[HSE06] alpha-quartz SiO2 (space group P3221), Ga on Si's site next to S on O's site, charge 0, spin 1/2, about C1 symmetry, nucleus: O with 2 Si at 1.62 Å, 3.35 Å from the atom with the most spin: ¹⁷O A_iso = -4.86 MHz, electron–nuclear dipolar coupling constant T for ¹⁷O (A∥ = A_iso + 2T) = -1.51 MHz, e²qQ/h for ¹⁷O = -5.33 MHz, electric field gradient asymmetry parameter = 0.32, local spin population from Voronoi analysis = 0.012 electrons, s-orbital spin population in the atom's PAW sphere = 0.001 electrons
[HSE06] polar orthorhombic HfO₂ (space group Pca2₁), Ti_Hf-Zr_Hf pair, charge +1, spin 1/2, about C1 symmetry, nucleus: O with 2 Hf at 2.14 to 2.26 Å, 1 Ti at 2.15 Å and 1 O at 2.30 Å, with the most spin (remark: a lower, rearranged state exists; the electron may be partly the host's own): ¹⁷O A_iso = -57.8 MHz, electron–nuclear dipolar coupling constant T for ¹⁷O (A∥ = A_iso + 2T) = -98.3 MHz, e²qQ/h for ¹⁷O = -9.84 MHz, electric field gradient asymmetry parameter = 0.05, local spin population from Voronoi analysis = 0.631 electrons, s-orbital spin population in the atom's PAW sphere = 0.012 electrons
[DD-PBE0 on HSE06 geometries] wurtzite ZnO (space group P63mc), N on O's site next to S on O's site, charge +2, spin 1/2, about C1 symmetry, nucleus: O with 4 Zn at 1.95 to 2.00 Å, 3.85 Å from the atom with the most spin: ¹⁷O A_iso = -13.7 MHz, electron–nuclear dipolar coupling constant T for ¹⁷O (A∥ = A_iso + 2T) = -6.60 MHz, e²qQ/h for ¹⁷O = -1.04 MHz, local spin population from Voronoi analysis = 0.040 electrons
[DD-PBE0 on HSE06 geometries] cubic Y₂O₃ (space group Ia3̄), F_O-N_O pair, charge +1, spin 1/2, about C1 symmetry, nucleus: O with 4 Y at 2.25 to 2.36 Å, 2.99 Å from the atom with the most spin: ¹⁷O A_iso = -2.75 MHz, electron–nuclear dipolar coupling constant T for ¹⁷O (A∥ = A_iso + 2T) = -2.45 MHz, e²qQ/h for ¹⁷O = -0.64 MHz, local spin population from Voronoi analysis = 0.013 electrons